{"compound": "Al2 As4 Sr3", "space_group": "C2/c, monoclinic", "method": "diffusion Monte Carlo on cohesion (with LDA's fixed nodes)", "DMC cohesive energy [eV per atom]": 3.788}
{"compound": "soluble anhydrite (CaSO4)", "space_group": "P6222, hexagonal", "method": "diffusion Monte Carlo on cohesion (with LDA's fixed nodes)", "DMC cohesive energy [eV per atom]": 5.02, "observed": "CaSO4 (Cmcm): cohesive energy = 2887.8 kJ/mol, or 4.9883 eV per atom (298 K, standard enthalpy of atomisation)"}